Calculated properties

| Formula | Space group | System | Method | Remark | Result |
|---|---|---|---|---|---|
| Cd5SSe4 (100) surface | I-4 | film 19.1 angstroms in thickness | r2SCAN | - | surface energy 0.67 J/m² |
| nickel monoboride (NiB) | C2/c | Ga_B, 1 out of 16 | MS-B86bl | doubtful: it includes the strain energy of another functional's geometry | substitution energy 1.82 eV |
| In2GaPSb2 (11-20) surface | P3m1 | film 4.4 angstroms in thickness | HSE06 | - | calculated smallest direct gap 2.120 eV |
| Pd2NiTe2 | Ibam | (010) surface, 22.5 Å film | PBEsol | - | work function 4.50 eV |
| ZrRh3Zn2 | P-3m1 | vanadium substituting for zirconium, 1 out of 6 | PET-OMat-S (machine-learned potential) | - | substitution energy 1.21 eV |
| Cd4ZnSe5 (11-20) surface | R3m | film 4.2 angstroms in thickness | r2SCAN+D3(BJ) | - | ionization potential 6.02 eV |
| Tl2InWO3F3 | R3 | - | r2SCANh | - | calculated band gap 3.62 eV |
| Zr7Te | Fm-3m | - | HSE06 | - | density of states within about 0.4 eV of the Fermi level 0.939 states/eV per atom |
| hexagonal diamond silicon | - | Na_Si, 1 out of 36 | r2SCAN | doubtful: the moment doesn't fit the electron count, so bands are partly filled on this k-mesh | net spin moment of the cell 0.777 μB; largest spin moment on one atom 0.052 μB |
| potassium astatide (KAt) | Fm-3m | (110) facet, film 12.7 angstroms in thickness | r2SCAN+D3(BJ)-ATM | - | ionization potential 5.27 eV |
| Sn6Ge2TeSe7 | I4/mmm | - | PET-OMAD-S (machine-learned potential) | - | formation energy -0.36 eV per atom |
| Sc2ZrO | Cmmm | (100) surface, 7.2 Å film | r2SCAN+D3(BJ)-ATM | - | surface energy 1.47 J/m² |